[r²SCAN] Ca4AgZn3 in Pmm2, no. 25: density = 3.65 g/cm³, energy above competing phases = 7 meV/atom, cohesive energy = 2.22 eV/atom, states at Fermi level = 0.69 per eV per atom
[r²SCAN] LiPd2Al3 in P-3m1, no. 164: density = 5.93 g/cm³, energy above competing phases = 11 meV/atom, cohesive energy = 4.16 eV/atom, states at Fermi level = 0.22 per eV per atom
[r²SCAN] Y5Ni2Bi in I4/mcm, no. 140: density = 6.39 g/cm³, energy above competing phases = 24 meV/atom, cohesive energy = 4.50 eV/atom, states at Fermi level = 0.85 per eV per atom
[r²SCAN+rVV10] ordered Mg0.5Zn0.5BeTe2 in I-4, no. 82: density = 4.88 g/cm³, energy above competing phases = 31 meV/atom, cohesive energy = 3.25 eV/atom
[r²SCAN+rVV10] NaSbTe2 in Fd-3m, no. 227: density = 5.37 g/cm³, energy above competing phases = -26 meV/atom, cohesive energy = 2.76 eV/atom; vs experiment: NaSbTe2 (cubic, Fm-3m): density = 5.24 g/cm³ (X-ray density, metastable, quenched)
[revTPSS] LaMg4Zn in P-6m2, no. 187: density = 3.50 g/cm³, states at Fermi level = 0.51 per eV per atom
[HSE06+D3] HgPt17S36 in P-3m1: density = 8.53 g/cm³, energy above competing phases = 41 meV/atom
[r²SCAN] Sc2Ni3Si in P6_3/mmc, no. 194: density = 5.99 g/cm³, energy above competing phases = -37 meV/atom, cohesive energy = 5.17 eV/atom, states at Fermi level = 0.45 per eV per atom
[r²SCAN] Hf5Ta2W2C9 in P-3m1, no. 164: density = 13.81 g/cm³, energy above competing phases = 25 meV/atom, cohesive energy = 8.14 eV/atom, states at Fermi level = 0.14 per eV per atom
[r²SCAN+rVV10] Cs2Ba25Ti2O28 in I4mm: density = 5.67 g/cm³, energy above competing phases = 27 meV/atom, cohesive energy = 5.36 eV/atom, states at Fermi level = 0.08 per eV per atom
[r²SCAN] PbV2O7 in P-31c, no. 163: density = 3.96 g/cm³, energy above competing phases = 49 meV/atom, cohesive energy = 5.23 eV/atom
[r²SCAN] ZnBe3O4 in I-42m, no. 121: density = 4.08 g/cm³, energy above competing phases = 82 meV/atom, cohesive energy = 5.57 eV/atom
[r²SCAN] marcasite-type NiSe2 in Pnnm, no. 58: density = 6.42 g/cm³, energy above competing phases = -32 meV/atom, cohesive energy = 3.56 eV/atom; vs experiment: density = 6.72 g/cm³ (kullerudite, calculated from cell, X-ray)
[r²SCAN] Al2Nb6O11 in P-3m1, no. 164: density = 5.88 g/cm³, energy above competing phases = -34 meV/atom, cohesive energy = 6.79 eV/atom
[r²SCAN] Ni2Sn5 in I4/m, no. 87: density = 7.87 g/cm³, energy above competing phases = 53 meV/atom, cohesive energy = 3.72 eV/atom, states at Fermi level = 0.41 per eV per atom
[r²SCAN] Y3IrIn5 in P-62m, no. 189: density = 7.93 g/cm³, energy above competing phases = -26 meV/atom, cohesive energy = 4.20 eV/atom, states at Fermi level = 0.33 per eV per atom
[r²SCAN] GdNbO4 in I4_1/amd, no. 141: density = 5.78 g/cm³, energy above competing phases = 111 meV/atom, cohesive energy = 6.94 eV/atom
[optB86b-vdW] SiTe in P6_3mc, no. 186: density = 5.04 g/cm³, energy above competing phases = 58 meV/atom, states at Fermi level = 0.08 per eV per atom
[r²SCAN+U] AlWO4 in P21/c: density = 7.72 g/cm³, energy above competing phases = 48 meV/atom; vs experiment: AlWO4 (C2/m): density = 7.69 g/cm³ (single crystal)
[r²SCAN] Lu2Ni2Br in P6_3/mmc, no. 194: density = 8.70 g/cm³, cohesive energy = 4.65 eV/atom, states at Fermi level = 0.706 per eV per atom
[r²SCAN+rVV10] VSbO5 in P2_1/m, no. 11: density = 5.17 g/cm³, energy above competing phases = 120 meV/atom, cohesive energy = 5.03 eV/atom
[r²SCAN+U+rVV10] Mn2Ti2F15 in C2, no. 5: density = 3.57 g/cm³, energy above competing phases = 17 meV/atom
[r²SCAN] Al3VO6 in R-3, no. 148: density = 4.27 g/cm³, energy above competing phases = 18 meV/atom, cohesive energy = 6.38 eV/atom
[r²SCAN] CsTi2W8Si20N40 in Pm, no. 6: density = 4.94 g/cm³, energy above competing phases = 29 meV/atom, cohesive energy = 6.19 eV/atom, states at Fermi level = 0.12 per eV per atom